DFT results

PBEsol predicts that the band of the bend of OH bonded to Hf and Si (one mode per cell) at the reacting site after the step O-HfCl3* + Me2NNH2 → O-HfCl2(NHNMe2)* + HCl (earlier: HfCl4 binds at O-H and loses Cl as HCl) on (101) surface of α-cristobalite SiO2 with 4.9 Q³ silanols/nm² (1.6 nm² cell) (remark: not checked against measurements; the product may have lower forms) has an infrared band strength per cell for out-of-plane polarisation of 27 km/mol.